First-principles data

The (11-20) surface of NiAs-type CoSb (P63/mmc) (3.8 Å film) was studied in r2SCAN+rVV10, where its net spin moment equals 0.4 Bohr magnetons per atom. the (110) tetragonal Fe$_2$MoV surface (P4/mmm) (3.9 Å film) was studied in BLYP+SOC (remark: doubtful), where its net spin moment equals 0.3 Bohr magnetons per atom. Within GGA-PBEsol, the (110) cubic CoMnTiGe surface (F$\bar{4}$3m) (6.1 Å film) is found to have a net spin moment of 0.5 Bohr magnetons per atom. the (010) monoclinic CrNbTe$_5$ surface (P2$_1$/m) (9.3 Å film) was studied in HISS, where its net spin moment equals 0.5 Bohr magnetons per atom.